{"compound": "TiGeSi", "space_group": "Cmcm", "method": "DFT (r2SCAN)", "λ_ep⟨(ħω)²⟩ [meV²]": 183, "logarithmic moment ω_log of the Eliashberg spectral function at the r2SCAN level, after any spin-orbit correction [meV]": 27.2}
{"compound": "NiMoB2", "space_group": "Pnma", "method": "DFT (r2SCAN)", "λ_ep⟨(ħω)²⟩ [meV²]": 398, "logarithmic moment ω_log of the Eliashberg spectral function at the r2SCAN level, after any spin-orbit correction [meV]": 31.8}
{"compound": "Ni3ScB2", "space_group": "Imma", "method": "DFT (r2SCAN)", "λ_ep⟨(ħω)²⟩ [meV²]": 399, "logarithmic moment ω_log of the Eliashberg spectral function at the r2SCAN level [meV]": 24.8}
{"compound": "Pd2Zn", "space_group": "Pnma", "method": "DFT (r2SCAN)", "λ_ep⟨(ħω)²⟩ [meV²]": 28.9, "logarithmic moment ω_log of the Eliashberg spectral function at the r2SCAN level, after any spin-orbit correction [meV]": 12.7}
{"compound": "GaZr", "space_group": "I4_1/amd", "method": "DFT (r2SCAN)", "λ_ep⟨(ħω)²⟩ [meV²]": 92.7, "logarithmic moment ω_log of the Eliashberg spectral function at the r2SCAN level, after any spin-orbit correction [meV]": 17.1}
{"compound": "Co2WB4", "space_group": "Immm", "method": "DFT (r2SCAN)", "λ_ep⟨(ħω)²⟩ [meV²]": 362, "logarithmic moment ω_log of the Eliashberg spectral function at the r2SCAN level [meV]": 32.5}
{"compound": "NbPd5Ag2", "space_group": "I4/mmm", "method": "DFT (r2SCAN)", "λ_ep⟨(ħω)²⟩ [meV²]": 39, "logarithmic moment ω_log of the Eliashberg spectral function at the r2SCAN level [meV]": 14.1}
{"compound": "CoWB", "space_group": "Pnma", "method": "DFT (r2SCAN)", "λ_ep⟨(ħω)²⟩ [meV²]": 169, "logarithmic moment ω_log of the Eliashberg spectral function at the r2SCAN level [meV]": 28.9}
{"compound": "Tb2Ni2In", "space_group": "Cmmm", "method": "DFT (r2SCAN)", "λ_ep⟨(ħω)²⟩ [meV²]": 61.2, "logarithmic moment ω_log of the Eliashberg spectral function at the r2SCAN level, after any spin-orbit correction [meV]": 11.9}
{"compound": "PdSbSe", "space_group": "P2_13", "method": "Eliashberg theory (on r2SCAN's linear response, with PBEsol's spin-orbit correction)", "λ_ep⟨(ħω)²⟩ [meV²]": 119, "logarithmic moment ω_log of the Eliashberg spectral function at the r2SCAN level, after any spin-orbit correction [meV]": 14.3}